Calculated properties

We ran HSE06-D3//r2SCAN+rVV10 on SiHMe3 adsorbed on 4H-SiC(0001), with one H on each top Si atom (coverage 1.02 per nm², intact) (remark: not checked against measurements) and found that its E$_{ads}$ (negative for stable adsorption) is -0.37 eV. We ran r2SCAN+rVV10 on HCl on alpha-cristobalite SiO$_{2}$(101) bearing 4.9 surface NH$_{2}$ groups per nm² (coverage 0.61 per nm², intact) (remark: not checked against measurements; the surface is metastable, as it has a lower form; at best metastable, as a reacted form is lower in r2SCAN+rVV10) and found that its E$_{ads}$ (negative for stable adsorption) is -0.45 eV. When adsorbed Al(C$_{2}$H$_{5}$)$_{3}$ on the aluminum-terminated (001) surface of θ-phase CuAl$_{2}$ already carrying 4.1 C$_{2}$H$_{5}$ per square nanometer (1.46 nm² cell) is calculated with RPBE//rev-vdW-DF2 (remark: the same calculation in rev-vdW-DF2 missed its lab check on clean surfaces; the surface itself rearranges), the adsorption energy (negative values indicate binding) is 0.60 eV. We ran r2SCAN+rVV10 on benzotriazole adsorbed on hydroxylated monoclinic ZrO2(-111), with 4.5 bridging OH per nm² (coverage 0.75 per nm², intact) (remark: not checked against measurements; at best metastable, as a reacted form is lower in r2SCAN+rVV10; a bond of the surface opens) and found that its E$_{ads}$ (negative for stable adsorption) is -1.46 eV.